Compound, Space group, System, Functional, Remark, Result, measured
AlN3Sc2, "I4/mmm, no. 139", -, SevenNet-l3i5 (machine-learned potential), -, second-order elastic constant C44 157.2 GPa; VRH Poisson's ratio 0.237; longitudinal wave velocity of the polycrystalline aggregate 9.809 km s⁻¹; isotropic aggregate VS 5.758 km s⁻¹; elastic-constant Debye temperature TD 863.4 K, -
O6PbSrTi2, "P4/mmm, no. 123", in the unit cell of SrCaTi2O6, SevenNet-0 (machine-learned potential), -, second-order elastic constant C44 93.80 GPa; VRH Poisson's ratio 0.283; longitudinal wave velocity of the polycrystalline aggregate 6.945 km s⁻¹; isotropic aggregate VS 3.817 km s⁻¹; elastic-constant Debye temperature TD 553.1 K, -
SrPbCl4, R-3m, -, PET-MAD-S 1.6 (machine-learned potential), -, second-order elastic constant C44 19.76 GPa; VRH Poisson's ratio 0.350; longitudinal wave velocity of the polycrystalline aggregate 3.741 km s⁻¹; isotropic aggregate VS 1.796 km s⁻¹; elastic-constant Debye temperature TD 196.7 K, -
CNbSiTi, "P4/mmm, no. 123", -, MACE-MPA-0 (machine-learned potential), -, second-order elastic constant C44 51.57 GPa; VRH Poisson's ratio 0.328, -
ordered In0.5Ga0.5AlO3, "R3, no. 146", -, MACE-MPA-0+D3(BJ) (machine-learned potential), -, second-order elastic constant C44 93.68 GPa; VRH Poisson's ratio 0.290; longitudinal wave velocity of the polycrystalline aggregate 7.786 km s⁻¹; isotropic aggregate VS 4.233 km s⁻¹; elastic-constant Debye temperature TD 655.5 K, -
Cs3Sr, Pm-3m, -, LDA, -, second-order elastic constant C44 3.57 GPa; VRH Poisson's ratio 0.285, -
SSe5Sn3, "P3m1, no. 156", -, SevenNet-0+D3(BJ) (machine-learned potential), -, second-order elastic constant C44 7.42 GPa; VRH Poisson's ratio 0.343, -
Ni3PdSi2, "P-3m1, no. 164", -, SevenNet-0 (machine-learned potential), -, second-order elastic constant C44 41.50 GPa, -
rock-salt GeC, Fm-3m, -, PBEsol, -, second-order elastic constant C44 134.4 GPa; VRH Poisson's ratio 0.250; longitudinal wave velocity of the polycrystalline aggregate 6.968 km s⁻¹; isotropic aggregate VS 4.022 km s⁻¹; elastic-constant Debye temperature TD 612.6 K, -
WZ AlAs, -, -, PET-OMat-S (machine-learned potential), -, second-order elastic constant C44 34.44 GPa, -
HfZrN2, P-6m2, -, SevenNet-0 (machine-learned potential), -, second-order elastic constant C44 100.2 GPa; VRH Poisson's ratio 0.320; longitudinal wave velocity of the polycrystalline aggregate 6.211 km s⁻¹; isotropic aggregate VS 3.196 km s⁻¹; elastic-constant Debye temperature TD 465.7 K, -
Na2TaNbO6, P4/mmm, -, SevenNet-l3i5 (machine-learned potential), -, second-order elastic constant C44 66.80 GPa; VRH Poisson's ratio 0.275; longitudinal wave velocity of the polycrystalline aggregate 7.671 km s⁻¹; isotropic aggregate VS 4.271 km s⁻¹; elastic-constant Debye temperature TD 605.9 K, -
ordered HgS0.5Se0.5, "P-4m2, no. 115", -, r2SCAN+D3(BJ), -, second-order elastic constant C44 14.50 GPa; VRH Poisson's ratio 0.404; longitudinal wave velocity of the polycrystalline aggregate 3.057 km s⁻¹; isotropic aggregate VS 1.228 km s⁻¹; elastic-constant Debye temperature TD 137.3 K, -
bcc W, -, -, PBEsol, -, second-order elastic constant C44 152.2 GPa; VRH Poisson's ratio 0.292; longitudinal wave velocity of the polycrystalline aggregate 5.257 km s⁻¹; isotropic aggregate VS 2.849 km s⁻¹; elastic-constant Debye temperature TD 377.9 K, "C44 = 160 GPa (bcc), Poisson's ratio = 0.28 (bcc), longitudinal speed of sound = 5320 m/s (293 K), transverse speed of sound = 2890 m/s (298 K, annealed), Debye temperature = 383 K (A2)"
ordered PbAl0.25Ga0.75SiH, "P3m1, no. 156", -, MACE-MPA-0 (machine-learned potential), doubtful: it relaxed to a cell whose proportions differ from the given one's by over 8%, second-order elastic constant C44 21.44 GPa; VRH Poisson's ratio 0.328; longitudinal wave velocity of the polycrystalline aggregate 3.250 km s⁻¹; isotropic aggregate VS 1.645 km s⁻¹; elastic-constant Debye temperature TD 203.5 K, -
NiW, "R-3m, no. 166", -, EAM (force field), doubtful: the cell is unstable against strain in DFT, second-order elastic constant C44 42.17 GPa, -
Hf2NbO9Sr3, "P4/mmm, no. 123", -, SevenNet-0 (machine-learned potential), -, second-order elastic constant C44 61.42 GPa; VRH Poisson's ratio 0.292; longitudinal wave velocity of the polycrystalline aggregate 6.322 km s⁻¹; isotropic aggregate VS 3.427 km s⁻¹; elastic-constant Debye temperature TD 471.6 K, -
Ge7S2Se5, "R-3m, no. 166", -, MACE-MPA-0 (machine-learned potential), -, second-order elastic constant C44 53.19 GPa, -
ordered In0.5Al0.5N, "P-4m2, no. 115", -, PET-OMat-S (machine-learned potential), -, second-order elastic constant C44 108.8 GPa; VRH Poisson's ratio 0.276; empirically predicted hardness HV 12.14 GPa; longitudinal wave velocity of the polycrystalline aggregate 6.948 km s⁻¹; isotropic aggregate VS 3.868 km s⁻¹; elastic-constant Debye temperature TD 543.7 K, -
Ti3Zn, "Pm-3m, no. 221", -, PBEsol, -, second-order elastic constant C44 68.56 GPa; VRH Poisson's ratio 0.291; longitudinal wave velocity of the polycrystalline aggregate 5.958 km s⁻¹; isotropic aggregate VS 3.234 km s⁻¹; elastic-constant Debye temperature TD 430.6 K, -
Hg2Mg4Se3Te3, P3m1, -, PET-MAD-S 1.6 (machine-learned potential), -, second-order elastic constant C44 12.07 GPa; VRH Poisson's ratio 0.349; longitudinal wave velocity of the polycrystalline aggregate 3.462 km s⁻¹; isotropic aggregate VS 1.667 km s⁻¹; elastic-constant Debye temperature TD 178.1 K, -
HgMgS6Zn4, "R3m, no. 160", -, PET-OMat-S (machine-learned potential), -, second-order elastic constant C44 22.97 GPa; VRH Poisson's ratio 0.312; longitudinal wave velocity of the polycrystalline aggregate 4.735 km s⁻¹; isotropic aggregate VS 2.475 km s⁻¹; elastic-constant Debye temperature TD 295.5 K, -
Co2PtPd, P4/mmm, -, EAM (force field), -, second-order elastic constant C44 97.74 GPa; VRH Poisson's ratio 0.358; longitudinal wave velocity of the polycrystalline aggregate 4.722 km s⁻¹; isotropic aggregate VS 2.223 km s⁻¹; elastic-constant Debye temperature TD 316.9 K, -
As3LaSb2, "P-6m2, no. 187", -, PET-OMAD-S (machine-learned potential), -, second-order elastic constant C44 46.51 GPa; VRH Poisson's ratio 0.326; longitudinal wave velocity of the polycrystalline aggregate 3.865 km s⁻¹; isotropic aggregate VS 1.963 km s⁻¹; elastic-constant Debye temperature TD 221.6 K, -
N5Nb2Zr3, "R-3m, no. 166", -, SevenNet-0 (machine-learned potential), -, second-order elastic constant C44 125.3 GPa; VRH Poisson's ratio 0.366; longitudinal wave velocity of the polycrystalline aggregate 7.319 km s⁻¹; isotropic aggregate VS 3.365 km s⁻¹; elastic-constant Debye temperature TD 495.8 K, -
KSnP, P63mc, on the lattice of KSnAs, PET-OMAD-S+D3(BJ) (machine-learned potential), -, second-order elastic constant C44 18.46 GPa; VRH Poisson's ratio 0.222; longitudinal wave velocity of the polycrystalline aggregate 3.623 km s⁻¹; isotropic aggregate VS 2.166 km s⁻¹; elastic-constant Debye temperature TD 232.3 K, -
cristobalite-like BO4P, -, -, MACE-MPA-0 (machine-learned potential), -, second-order elastic constant C44 62.95 GPa; VRH Poisson's ratio 0.102; longitudinal wave velocity of the polycrystalline aggregate 7.207 km s⁻¹; isotropic aggregate VS 4.800 km s⁻¹; elastic-constant Debye temperature TD 701.0 K, -
Cu10HfSr, "P6/mmm, no. 191", -, LDA, -, second-order elastic constant C44 52.95 GPa; VRH Poisson's ratio 0.330; longitudinal wave velocity of the polycrystalline aggregate 4.925 km s⁻¹; isotropic aggregate VS 2.484 km s⁻¹; elastic-constant Debye temperature TD 348.1 K, -
ordered CuS0.625Se0.375, "P3m1, no. 156", -, PET-OMat-S (machine-learned potential), -, second-order elastic constant C44 11.81 GPa, -
AgCu2Ni, "P-3m1, no. 164", -, EAM (force field), -, second-order elastic constant C44 26.74 GPa; VRH Poisson's ratio 0.381; longitudinal wave velocity of the polycrystalline aggregate 4.131 km s⁻¹; isotropic aggregate VS 1.810 km s⁻¹; elastic-constant Debye temperature TD 256.5 K, -
ordered In0.25Ga0.75Te, "P3m1, no. 156", -, PET-OMAD-S+D3(BJ) (machine-learned potential), -, second-order elastic constant C44 15.81 GPa; VRH Poisson's ratio 0.261, -
K2NbO6Sb, "P4/mmm, no. 123", -, SevenNet-0 (machine-learned potential), -, second-order elastic constant C44 90.72 GPa, -